{"formula": "HfTi3C4", "sg": "Pm-3m", "xc": "r2SCAN meta-GGA", "calculated density [g/cc]": 7.12, "E_coh [eV atom⁻¹]": 7.31, "Fermi-level density of states [per eV per atom]": 0.115}
{"formula": "Y2CTe", "sg": "R-3m", "xc": "r²SCAN+rVV10", "ΔHf [eV atom⁻¹]": -1.11}
{"formula": "TlIn₄Al₅F₃₀", "sg": "P1̄", "xc": "r²SCAN+rVV10", "ΔHf [eV atom⁻¹]": -3.29}
{"formula": "ErY₂CuO₆", "sg": "P1", "xc": "r2SCAN meta-GGA", "remark": "4f levels left out", "calculated bandgap energy [eV]": 1.10}
{"formula": "LiSr₃AlSb₂Se₂", "sg": "P2₁/c", "xc": "DD-r²SCANH with spin-orbit coupling", "bandgap difference (lowest direct − fundamental, DD-r2SCANH) [eV]": 0.08}
{"formula": "HfZr₂Al₁₂C₁₂", "sg": "P3̄m1", "xc": "r2SCAN meta-GGA", "ΔHf [eV atom⁻¹]": -0.40}
{"formula": "Ag₂HgSnSeS₃", "sg": "Cm", "case": "(111̄)-oriented surface", "xc": "r²SCAN+rVV10", "surface energy σ [J/m^2]": 0.44}
{"formula": "LiCuO₂", "sg": "P2₁/m", "xc": "r²SCAN+U", "calculated density [g/cc]": 4.53, "energy relative to competing phases [meV per atom]": 24}
{"formula": "V₅Mn₂Ru", "sg": "P4/mmm", "xc": "r2SCAN meta-GGA", "largest atomic magnetic moment [μ_B]": 2.26, "saturation magnetic polarisation Js [T]": 0.07, "spin polarization ratio at the Fermi energy (absolute value) [%]": 45}
{"formula": "BiRhHf₁₆Ti₆O₄₈", "sg": "Cmmm", "xc": "r²SCANh", "net spin moment [Bohr magnetons per atom]": 0.00}
{"formula": "Ba₂Mg₄Ge₃", "sg": "P6̄2m", "xc": "r2SCAN meta-GGA", "ΔHf [eV atom⁻¹]": -0.55}
{"formula": "TaTe₂", "sg": "R3m", "xc": "r²SCAN+rVV10", "ΔHf [eV atom⁻¹]": -0.41}
{"formula": "MgAu₂TiO₄", "sg": "C2/m", "xc": "HSE06 hybrid DFT", "atomic volume [Å3/atom]": 12.4}
{"formula": "CsBa₂W₂ReO₁₂", "sg": "P2/c", "xc": "r2SCAN meta-GGA", "calculated density [g/cc]": 5.88, "energy relative to competing phases [meV per atom]": 11, "E_coh [eV atom⁻¹]": 6.05}
{"formula": "monoclinic NiP₂", "xc": "a learned potential, on slabs that it relaxed and DFT didn't", "mean surface energy γ of the equilibrium morphology (slabs relaxed by ML force field, not by DFT) [J/m^2]": 1.63, "relative area of the predominant {hkl} family on the equilibrium crystal shape (ECS), from MLIP-optimized slabs without DFT reoptimization [%]": 24, "equilibrium morphology flatness from MLFF-optimised slabs without DFT re-optimisation": 1.4, "Wulff shape elongation (MLIP-relaxed slabs, no DFT relaxation)": 1.05, "sphericity Ψ of the Wulff construction from slabs optimized with a machine-learned interatomic potential and not with DFT": 0.94}
{"formula": "SrAgCuSiTe₄", "sg": "I4̄", "case": "(100)-oriented surface", "xc": "r2SCAN meta-GGA", "surface energy σ [J/m^2]": 0.24}